Simulation summary

Q: What does hybrid DFT (HSE06) give for GaBiO4 [Cmmm]?
A: The formation energy is -1.17 eV/atom.